Calculated properties

## Ag8InGa2 (No. 12)
r2SCAN results
Ag 4d orbital occupancy per atom: 9.8
mean energy of the filled silver 4d states measured from the Fermi level: -5.17 eV
In 5s orbital occupancy per atom: 1.4
mean energy of the filled indium 5s states measured from the Fermi level: -6.04 eV
In 5p orbital occupancy per atom: 2.6
mean energy of the filled indium 5p states measured from the Fermi level: -3.40 eV

## K3Mn2Br8 (No. 166)
r2SCAN+U+rVV10 results
K 3p orbital occupancy per atom: 6.0
mean energy of the filled potassium 3p states measured from the Fermi level: -12.70 eV
Mn 3d orbital occupancy per atom: 5.2
mean energy of the filled manganese 3d states measured from the Fermi level: -3.22 eV
Br 4p orbital occupancy per atom: 5.6
mean energy of the filled bromine 4p states measured from the Fermi level: -1.74 eV

## β-ErH2 (No. 225)
r2SCAN results
Er 5d orbital occupancy per atom: 2.2
mean energy of the filled erbium 5d states measured from the Fermi level: -3.33 eV
H 1s orbital occupancy per atom: 1.1
mean energy of the filled hydrogen 1s states measured from the Fermi level: -5.27 eV

## Rb2BaSnO4 (No. 82)
r2SCAN results
Rb 4p orbital occupancy per atom: 6.0
occupied Rb 4p band centre relative to the VBM: -9.60 eV
Ba 5p orbital occupancy per atom: 5.9
occupied Ba 5p band centre relative to the VBM: -10.25 eV
Sn 5s orbital occupancy per atom: 0.7
occupied Sn 5s band centre relative to the VBM: -4.76 eV

## InSBr (P21/c)
r2SCAN+rVV10 results
In 5s orbital occupancy per atom: 0.9
occupied In 5s band centre relative to the VBM: -5.40 eV
In 5p orbital occupancy per atom: 1.5
S 3p orbital occupancy per atom: 4.6
occupied S 3p band centre relative to the VBM: -1.64 eV
Br 4p orbital occupancy per atom: 5.3

## Sc2MgZn (No. 123)
r2SCAN results
Sc 3d orbital occupancy per atom: 2.1
mean energy of the filled scandium 3d states measured from the Fermi level: -1.27 eV
Zn 3d orbital occupancy per atom: 9.9
mean energy of the filled zinc 3d states measured from the Fermi level: -7.23 eV

## Cs3Nb2Cl9 (No. 194)
r2SCAN+rVV10 results
Cs 5p orbital occupancy per atom: 6.0
occupied Cs 5p band centre relative to the VBM: -8.37 eV
Nb 4d orbital occupancy per atom: 3.8
Cl 3p orbital occupancy per atom: 5.5
occupied Cl 3p band centre relative to the VBM: -4.03 eV

## Na2CuHgCl6 (P1)
r2SCAN+U+rVV10 results
Cu 3d orbital occupancy per atom: 9.3
occupied Cu 3d band centre relative to the VBM: -3.29 eV
Hg 5d orbital occupancy per atom: 9.9
occupied Hg 5d band centre relative to the VBM: -5.54 eV
Cl 3p orbital occupancy per atom: 5.6
occupied Cl 3p band centre relative to the VBM: -1.76 eV

## Ca2Rh3PtSn4 (No. 115)
r2SCAN results
Sn 5p orbital occupancy per atom: 2.8
mean energy of the filled tin 5p states measured from the Fermi level: -3.31 eV

## CaZn2 (No. 74)
r2SCAN results
Zn 3d orbital occupancy per atom: 10
mean energy of the filled zinc 3d states measured from the Fermi level: -7.33 eV

## NH4La(C2O4)2 (No. 14)
r2SCAN+rVV10 results
La 4f orbital occupancy per atom: 0.2
occupied La 4f band centre relative to the VBM: -2.33 eV
C 2p orbital occupancy per atom: 1.9
occupied C 2p band centre relative to the VBM: -6.27 eV
O 2p orbital occupancy per atom: 4.6
occupied O 2p band centre relative to the VBM: -3.08 eV

## Sr2AgSn8 (No. 123)
r2SCAN results
Ag 4d orbital occupancy per atom: 9.7
mean energy of the filled silver 4d states measured from the Fermi level: -5.60 eV
Sn 5s orbital occupancy per atom: 1.7
mean energy of the filled tin 5s states measured from the Fermi level: -6.95 eV
Sn 5p orbital occupancy per atom: 2.6
mean energy of the filled tin 5p states measured from the Fermi level: -2.76 eV

## Ba2V5O8(PO4)4 (No. 8)
r2SCAN+U results
O 2p orbital occupancy per atom: 4.9
occupied O 2p band centre relative to the VBM: -4.19 eV

## CaNpF6 (No. 225)
r2SCAN+U results
Np 6d orbital occupancy per atom: 1.1
occupied Np 6d band centre relative to the VBM: -4.21 eV
Np 5f orbital occupancy per atom: 3.6
occupied Np 5f band centre relative to the VBM: -0.78 eV
F 2p orbital occupancy per atom: 5.6
occupied F 2p band centre relative to the VBM: -3.54 eV

## V6O5F19 (No. 1)
r2SCAN+U+rVV10 results
V 3d orbital occupancy per atom: 2.7
occupied V 3d band centre relative to the VBM: -4.59 eV
O 2p orbital occupancy per atom: 4.5
occupied O 2p band centre relative to the VBM: -3.31 eV
F 2p orbital occupancy per atom: 5.4
occupied F 2p band centre relative to the VBM: -3.67 eV

## RbNaAgP (No. 11)
r2SCAN+rVV10 results
Rb 4p orbital occupancy per atom: 6.0
occupied Rb 4p band centre relative to the VBM: -11.86 eV
Ag 4d orbital occupancy per atom: 9.8
occupied Ag 4d band centre relative to the VBM: -4.28 eV
P 3p orbital occupancy per atom: 4.5
occupied P 3p band centre relative to the VBM: -1.29 eV

## La2RhZn3Ge4 (No. 115)
r2SCAN results
Zn 3d orbital occupancy per atom: 9.9
mean energy of the filled zinc 3d states measured from the Fermi level: -7.92 eV
Ge 4s orbital occupancy per atom: 1.5
mean energy of the filled germanium 4s states measured from the Fermi level: -8.83 eV
Ge 4p orbital occupancy per atom: 3.2
mean energy of the filled germanium 4p states measured from the Fermi level: -3.24 eV

## Hf2TiNi3PdAs4 (No. 6)
r2SCAN results
Hf 5d orbital occupancy per atom: 3.2
mean energy of the filled hafnium 5d states measured from the Fermi level: -3.36 eV
Ti 3d orbital occupancy per atom: 2.9
mean energy of the filled titanium 3d states measured from the Fermi level: -2.39 eV
Ni 3d orbital occupancy per atom: 8.9
mean energy of the filled nickel 3d states measured from the Fermi level: -2.35 eV

## CsYbBr3 (Pm-3m)
r2SCAN+rVV10 results
Br 4p orbital occupancy per atom: 5.5
occupied Br 4p band centre relative to the VBM: -5.30 eV

## CeNi(PO4)2 (No. 164)
r2SCAN+U results
Ce 5d orbital occupancy per atom: 1.3
occupied Ce 5d band centre relative to the VBM: -3.48 eV
Ce 4f orbital occupancy per atom: 0.8
occupied Ce 4f band centre relative to the VBM: -1.43 eV
Ni 3d orbital occupancy per atom: 8.1
occupied Ni 3d band centre relative to the VBM: -2.11 eV

## C8H6ClNO3 (No. 78)
r2SCAN+rVV10 results
C 2p orbital occupancy per atom: 2.5
occupied C 2p band centre relative to the VBM: -4.89 eV
H 1s orbital occupancy per atom: 0.6
occupied H 1s band centre relative to the VBM: -5.46 eV
O 2p orbital occupancy per atom: 4.6
occupied O 2p band centre relative to the VBM: -3.73 eV

## NaMn(SCN)3·3H2O (No. 147)
r2SCAN+rVV10 results
N 2p orbital occupancy per atom: 3.8
occupied N 2p band centre relative to the VBM: -4.34 eV
H 1s orbital occupancy per atom: 0.4
occupied H 1s band centre relative to the VBM: -8.31 eV
S 3p orbital occupancy per atom: 4.3
occupied S 3p band centre relative to the VBM: -2.85 eV

## Ce2AgBr8 (No. 12)
r2SCAN+rVV10 results
Ag 4d orbital occupancy per atom: 9.8
mean energy of the filled silver 4d states measured from the Fermi level: -3.04 eV
Ce 5d orbital occupancy per atom: 1.7
Ce 4f orbital occupancy per atom: 1.1
mean energy of the filled cerium 4f states measured from the Fermi level: -0.51 eV
Br 4p orbital occupancy per atom: 5.3

## C4H6CuN3 (I-42d)
r2SCAN+rVV10 results
Cu 3d orbital occupancy per atom: 9.7
occupied Cu 3d band centre relative to the VBM: -1.34 eV
C 2p orbital occupancy per atom: 2.7
occupied C 2p band centre relative to the VBM: -6.86 eV
N 2p orbital occupancy per atom: 3.6
occupied N 2p band centre relative to the VBM: -6.19 eV

## ZrTi2Pt4Sb4 (No. 121)
r2SCAN results
Sb 5s orbital occupancy per atom: 1.6
occupied Sb 5s band centre relative to the VBM: -9.63 eV
Sb 5p orbital occupancy per atom: 3.6
occupied Sb 5p band centre relative to the VBM: -3.17 eV

## La6PtSn2 (P-62m)
r2SCAN results
La 5d orbital occupancy per atom: 2.2
mean energy of the filled lanthanum 5d states measured from the Fermi level: -1.44 eV
La 4f orbital occupancy per atom: 0.1
mean energy of the filled lanthanum 4f states measured from the Fermi level: -1.20 eV
Pt 5d orbital occupancy per atom: 8.8
mean energy of the filled platinum 5d states measured from the Fermi level: -3.48 eV

## Mg3N2 (No. 167)
r2SCAN results
N 2p orbital occupancy per atom: 5.0
occupied N 2p band centre relative to the VBM: -1.65 eV

## Y2Rh5ZnGe2 (No. 127)
r2SCAN results
Ge 4s orbital occupancy per atom: 1.3
mean energy of the filled germanium 4s states measured from the Fermi level: -10.10 eV
Ge 4p orbital occupancy per atom: 2.8
mean energy of the filled germanium 4p states measured from the Fermi level: -4.33 eV

## YZn (No. 62)
r2SCAN results
Y 4d orbital occupancy per atom: 2.4
mean energy of the filled yttrium 4d states measured from the Fermi level: -1.48 eV
Zn 3d orbital occupancy per atom: 9.9
mean energy of the filled zinc 3d states measured from the Fermi level: -7.24 eV

## MnRh5Pd2 (No. 139)
r2SCAN results
Mn 3d orbital occupancy per atom: 5.5
mean energy of the filled manganese 3d states measured from the Fermi level: -2.94 eV
Rh 4d orbital occupancy per atom: 8.2
mean energy of the filled rhodium 4d states measured from the Fermi level: -2.76 eV
Pd 4d orbital occupancy per atom: 9.2
mean energy of the filled palladium 4d states measured from the Fermi level: -3.08 eV

## W2CrMn5B2 (No. 127)
r2SCAN results
B 2p orbital occupancy per atom: 2.8
mean energy of the filled boron 2p states measured from the Fermi level: -4.21 eV

## Ta2NbFe8Ga (No. 156)
r2SCAN results
Ga 4s orbital occupancy per atom: 1.2
mean energy of the filled gallium 4s states measured from the Fermi level: -7.38 eV
Ga 4p orbital occupancy per atom: 2.7
mean energy of the filled gallium 4p states measured from the Fermi level: -3.80 eV